PBEsol run on elemental silver (Ag) in Fm-3m, no. 225 finished: intrinsic resistivity at 300 K = 1.6 micro-ohm cm [experimental value: resistivity 1.6 μΩ cm (bulk)]
PBEsol run on 3C-carborundum in F-43m, no. 216 finished: effective mass of electrons = 0.29 m₀ [experimental value: electron mass 0.32 m_e (3C, conductivity)]